Calculated properties

GdVO₃ [Pc]
functional: r²SCAN+U
magnetic moment: 0.00 μB/atom

Ba₂Ga₇Sn [P-4m2]
functional: r2SCAN meta-GGA
K0: 52 GPa

MgNbCoIr [F-43m]
functional: r2SCAN meta-GGA
heat of formation: -0.39 eV per atom

VMnFeIr [F-43m]
functional: r2SCAN meta-GGA
calculated band-gap energy (incl. SOC): 0.00 eV

Rb₂SiP₄O₁₃ [P-1]
functional: r2SCAN meta-GGA
average atomic basin volume of rubidium from Bader analysis: 26.6 Å^3
average atomic basin volume of silicon from Bader analysis: 2.5 Å^3
average atomic basin volume of phosphorus from Bader analysis: 2.8 Å^3
average atomic basin volume of oxygen from Bader analysis: 15.8 Å^3

La₂Co₂In [Immm]
functional: r2SCAN meta-GGA
ħω_p: 2.47 eV
RMS Fermi velocity: 2.38 ×10⁵ m/s
figure of merit ρ0λ: 20.7 ×10⁻¹⁶ Ω m²
smallest principal plasma frequency: 2.18 eV
largest intraband plasma frequency: 2.90 eV
resistivity × MFP along the best axis: 15.8 ×10⁻¹⁶ Ω m²

K3Cu3Ta2S8 [C2/c]
functional: r²SCAN with spin–orbit coupling
energy separation of the spin-split valence bands: 0.00 meV
k-linear spin-splitting coefficient of the valence band: 0.00 eV Å
SOC-induced conduction-band spin splitting: 0.00 meV
spin-splitting coefficient α for conduction electrons: 0.00 eV Å

Cs2Ag2PaTe4 [C2/m]
functional: r²SCAN+rVV10
number of 5p electrons per cesium atom in filled states: 6.0
barycentre of the filled part of the Cs 5p band referenced to the valence band edge Ev: -9.28 eV
number of 4d electrons per silver atom in filled states: 9.9
barycentre of the filled part of the Ag 4d band referenced to the valence band edge Ev: -4.34 eV
number of 6d electrons per protactinium atom in filled states: 2.5
number of 5f electrons per protactinium atom in filled states: 1.9

Rb₂TeSe₄ [C2/m]
functional: r²SCAN+rVV10
VB1–VB2 splitting: 0.38 eV

Ca₂Pd₅Pt₅ [Pmmm]
functional: r2SCAN meta-GGA
interband ε2 at 3 eV: 10
interband ε2 at 5 eV: 4.8

Rb2SeF6 [P-3m1]
functional: r2SCAN meta-GGA
me* (∥ ab): 1.4 m0

C18H17F3N2 [P-1]
functional: r²SCAN+rVV10
number of 2p electrons per carbon atom in filled states: 2.8
barycentre of the filled part of the C 2p band referenced to the valence band edge Ev: -5.17 eV
number of 1s electrons per hydrogen atom in filled states: 0.7
barycentre of the filled part of the H 1s band referenced to the valence band edge Ev: -6.01 eV
number of 2p electrons per nitrogen atom in filled states: 3.0
barycentre of the filled part of the N 2p band referenced to the valence band edge Ev: -4.70 eV